First-principles data

| Crystal | Case | Theory | Remark | Result |
|---|---|---|---|---|
| amorphous In-Ga-Zn oxide (In:Ga:Zn = 1:1:2) | O atom (bonded to 2 Ga and 1 Zn; 2.79 Å from the defect) at an O vacancy holding one H (charge -1; as H on metal; the missing O was bonded to 2 Ga and 1 Zn; nearest metals Ga at 1.5 Å, Ga at 1.7 Å, Zn at 2.1 Å, Zn at 3.2 Å and Zn at 3.4 Å) | LAK on r²SCAN geometries | such values missed their lab check; a learned potential made the glass; metals trap two of the electrons, and in HSE06 such forms are almost never as stable as charge +1 | C_Q(¹⁷O) 4.64 MHz |
| amorphous indium zinc oxide with an atomic In:Zn ratio of 1:3 | O atom (bonded to 1 In and 3 Zn; 3.48 Å from the defect) at an O vacancy holding one H (charge +1; as H on metal; the missing O was bonded to 1 In and 3 Zn; nearest metals In at 1.8 Å, Zn at 2.1 Å, Zn at 2.2 Å, Zn at 2.2 Å and In at 3.3 Å) | DFT (r2SCAN) | such values missed their lab check; a learned potential made the glass | C_Q(¹⁷O) -2.38 MHz; asymmetry parameter of the nuclear quadrupole interaction 0.83 |
| In-Ga-Zn oxide (amorphous, 2:3:1 metal atomic ratio) | O atom (bonded to 1 In, 1 Ga and 1 Zn; 3.84 Å from the defect) at interstitial H (charge -1; as H on metal; nearest metals Ga at 1.7 Å, In at 2.2 Å, Ga at 2.8 Å, Zn at 2.9 Å and In at 3.0 Å) | LAK on r²SCAN geometries | such values missed their lab check; a learned potential made the glass; usually not the lowest form at this charge; includes a lasting rearrangement of the glass | C_Q(¹⁷O) 4.03 MHz |
| amorphous gallium zinc oxide with an atomic Ga:Zn ratio of 1:1 | O atom (bonded to 3 Ga at 1.84 to 1.99 Å), defect-free, melt-quenched sample 7 | DFT (r2SCAN) | such values missed their lab check; a learned potential made the glass | C_Q(¹⁷O) 4.03 MHz; asymmetry parameter of the nuclear quadrupole interaction 0.69 |
| amorphous gallium zinc oxide with an atomic Ga:Zn ratio of 1:5 | O atom (bonded to 1 Ga and 3 Zn; 3.04 Å from the defect) at an O vacancy (charge 0; the missing O was bonded to 1 Ga and 3 Zn; nearest metals Ga at 1.4 Å, Zn at 1.7 Å, Zn at 2.0 Å, Zn at 2.3 Å and Zn at 3.4 Å) | LAK on r²SCAN geometries | such values missed their lab check; a learned potential made the glass | C_Q(¹⁷O) 2.56 MHz |
| In-Ga-Zn oxide (amorphous, 1:2:1 metal atomic ratio) | O atom (bonded to 2 In and 2 Ga at 1.88 to 2.30 Å), defect-free, melt-quenched sample 7 | DFT (r2SCAN) | such values missed their lab check; a learned potential made the glass | C_Q(¹⁷O) -2.90 MHz; asymmetry parameter of the nuclear quadrupole interaction 0.39 |
| amorphous indium zinc oxide with an atomic In:Zn ratio of 5:1 | O atom (bonded to 4 In; 2.95 Å from the defect) at an O vacancy (charge 0; the missing O was bonded to 3 In; nearest metals In at 1.8 Å, In at 1.9 Å, In at 2.2 Å, Zn at 3.4 Å and Zn at 3.5 Å) | LAK on r²SCAN geometries | such values missed their lab check; a learned potential made the glass; it may ionize in a larger cell; includes a lasting rearrangement of the glass | C_Q(¹⁷O) -2.73 MHz |
| amorphous indium zinc oxide with an atomic In:Zn ratio of 1:5 | O atom (bonded to 4 Zn; 3.77 Å from the defect) at interstitial H (charge -1; as a hydroxyl; nearest metals Zn at 2.4 Å, Zn at 2.4 Å, In at 2.6 Å, Zn at 2.7 Å and In at 2.9 Å) | LAK on r²SCAN geometries | such values missed their lab check; a learned potential made the glass; it may ionize in a larger cell; metals trap two of the electrons, and in HSE06 such forms are almost never as stable as charge +1 | C_Q(¹⁷O) 1.16 MHz |
| amorphous indium gallium oxide with an atomic In:Ga ratio of 1:5 | O atom (bonded to 1 In and 2 Ga; 2.41 Å from the defect) at an O vacancy with two H 4.2 and 7.2 Å away (charge +2; as one H on metal and a hydroxyl; the missing O was bonded to 3 Ga; the metals nearest to the vacant site are Ga at 1.9 Å, Ga at 2.2 Å, Ga at 2.3 Å, Ga at 3.0 Å and Ga at 3.0 Å) | LAK on r²SCAN geometries | such values missed their lab check; a learned potential made the glass | C_Q(¹⁷O) 4.08 MHz |
| amorphous gallium zinc oxide with an atomic Ga:Zn ratio of 1:2 | O atom (bonded to 2 Ga and 2 Zn; 3.62 Å from the defect) at interstitial H (charge +1; as a hydroxyl; nearest metals Zn at 2.3 Å, Zn at 2.5 Å, Ga at 2.6 Å, Zn at 2.8 Å and Ga at 2.9 Å) | LAK on r²SCAN geometries | such values missed their lab check; a learned potential made the glass; includes a lasting rearrangement of the glass | C_Q(¹⁷O) 2.53 MHz |
| In-Ga-Zn oxide (amorphous, 1:3:6 metal atomic ratio) | O atom (bonded to 1 Ga and 2 Zn at 1.85 to 1.96 Å), defect-free, melt-quenched sample 5 | HSE06 on r²SCAN geometries | such values missed their lab check; a learned potential made the glass | C_Q(¹⁷O) 4.92 MHz |
| In-Ga-Zn oxide (amorphous, 3:2:1 metal atomic ratio) | O atom (bonded to 2 In and 1 Ga; 3.27 Å from the defect) at an O vacancy holding one H (charge +1; as H on metal; the missing O was bonded to 2 In and 2 Ga; nearest metals Ga at 1.8 Å, Ga at 2.1 Å, In at 2.5 Å, In at 2.6 Å and In at 3.6 Å) | LAK on r²SCAN geometries | such values missed their lab check; a learned potential made the glass | C_Q(¹⁷O) -3.62 MHz |
| amorphous indium zinc oxide with an atomic In:Zn ratio of 1:2 | O atom (bonded to 1 In and 3 Zn; 2.90 Å from the defect) at interstitial H (charge -1; as H on metal; nearest metals Zn at 1.8 Å, In at 2.0 Å, In at 2.1 Å, Zn at 2.9 Å and Zn at 2.9 Å) | DFT (r2SCAN) | such values missed their lab check; a learned potential made the glass; usually not the lowest form at this charge; includes a lasting rearrangement of the glass; the sign means little, as η is near 1 | C_Q(¹⁷O) 1.99 MHz; asymmetry parameter of the nuclear quadrupole interaction 0.94 |
| In-Ga-Zn oxide (amorphous, 4:1:1 metal atomic ratio) | O atom (bonded to 5 In at 2.19 to 2.46 Å), defect-free, melt-quenched sample 6 | DFT (r2SCAN) | such values missed their lab check; a learned potential made the glass | C_Q(¹⁷O) 1.23 MHz; asymmetry parameter of the nuclear quadrupole interaction 0.17 |
| low-density amorphous InGaZnO4 (5.24 g/cm³) | O atom (bonded to 2 Ga and 1 Zn; 3.08 Å from the defect) at interstitial H (charge +1; as a hydroxyl; nearest metals Zn at 2.5 Å, Zn at 2.6 Å, Ga at 3.3 Å, Zn at 3.4 Å and In at 3.4 Å) | HSE06 on r²SCAN geometries | such values missed their lab check; a learned potential made the glass; includes a lasting rearrangement of the glass | C_Q(¹⁷O) 5.92 MHz |
| In-Ga-Zn oxide (amorphous, 2:1:3 metal atomic ratio) | O atom (neighbours Zn at 1.94 Å (which has 5 O), In at 1.98 Å (6 O), In at 2.03 Å (6 O); 2.8 Å from the defect) at interstitial H (charge -1; as H on metal; nearest metals Ga at 1.6 Å, Zn at 1.9 Å, Zn at 3.1 Å, In at 3.2 Å and In at 3.3 Å) | LAK on r²SCAN geometries | such values missed their lab check; a learned potential made the glass; usually not the lowest form at this charge; includes a lasting rearrangement of the glass | C_Q(¹⁷O) 4.06 MHz; asymmetry parameter of the nuclear quadrupole interaction 0.31 |